First-principles data

r²SCAN+rVV10 predicts that tetragonal lead bismuth oxyiodide (space group I4mm) has a volume of 22.1 Å³ per atom.

r²SCAN+rVV10 predicts that CaGe3Te4 (space group R3m) has a hole mass in the heaviest direction of 0.77 mₑ, a holes' distance to the next band at their edge of 0.80 eV, an electrons' least distance to the next band, among the states near their edge of 0.00 eV, a holes' least distance to the next band, among the states near their edge of 0.09 eV and a greatest mass of either carrier in any direction of 0.77 mₑ.

vdW-DF-cx predicts that HgZnI4 (space group I-4) has a formation energy of -0.39 eV per atom.

PBEsol predicts that Ca3Pt2AuAs3 (space group P-6m2) has a lowest plasma frequency of any direction of 1.03 eV, a highest plasma frequency of any direction of 5.03 eV, a root-mean-square Fermi velocity of 5.05 10⁵ m/s, a resistivity times mean free path of 19.0 10⁻¹⁶ Ω m², a resistivity times mean free path, along the best axis of 13.6 10⁻¹⁶ Ω m² and a resistivity times mean free path, along the worst axis of 87.3 10⁻¹⁶ Ω m².

r2SCAN predicts that orthorhombic CsBeF₃ (space group Cmc2₁) has a net magnetic moment of 0.00 μB per atom.

r2SCAN predicts that orthorhombic LiSr₂NiN₂ (space group Pmmm) has a formation energy of -0.63 eV per atom.

r²SCAN+rVV10 gives monoclinic Ba₃Ge₃I₂ (space group C2/m) a density of 5.06 g/cm³, an energy above competing phases of 65 meV/atom, a cohesive energy of 3.87 eV/atom and a states at Fermi level of 0.28 per eV per atom.

phonons alone in r²SCAN, at 300 K gives tetragonal LuCdIn₂ (space group P4/mmm) a mean free path of electrons at 300 K in r2SCAN of 17.3 nm.

PBEsol predicts that cubic NaPb₃ (space group Pm3̄m) has a rise of pressure for each kelvin at fixed volume and 300 K by PBEsol of 2.72 MPa/K and an adiabatic warming under pressure at 300 K by PBEsol of 14.6 K/GPa.

r2SCAN predicts that trigonal KLiCd₂Bi₂ (space group P3̄m1) (temperature: 300, doping: 20) has a two-signed Seebeck coefficient at 300 K of 0 μV/K.

r²SCAN+rVV10 predicts that tetragonal RbAlH₂F₂ (space group P4/mmm) has a volume of 13.2 Å³ per atom.

anisotropic Eliashberg theory in PBEsol predicts that cubic YbIn₃ (space group Pm3̄m) has a superconducting temperature by anisotropic Eliashberg theory of 0.0 K.

DD-r²SCANH with spin-orbit coupling gives monoclinic Cs₂MoO₂F₄ (space group Cm) an excess of the least direct gap over the band gap by DD-r2SCANH of 0.03 eV.

HSE06 gives orthorhombic GeAs₂S (space group Pmmn) a theoretical band gap of 0.51 eV.

r²SCAN+rVV10 gives tetragonal CaIn₄I₄Br₂ (space group P4/mnc) a shear modulus of 9.5 GPa and a Young's modulus of 24.2 GPa.

PBEsol predicts that tetragonal BaZn₂Si₂ (space group I4/mmm) has a formation energy of -0.36 eV per atom.